Computed values

crystal & symmetry & system & functional & remark & specific surface energy [J/m^2] \\
\hline
CdHgSeS & R3m & (01-15)-oriented surface & r2SCAN & may be polar & 0.42 \\